r2SCAN run on Cr2O7Rb2 (space group P-1) finished: magnetic moment = 0.00 μ_B/atom
r2SCAN run on BNiTa4 (space group P4/nbm) finished: shear modulus μ = 126 GPa, elastic modulus (E) = 322 GPa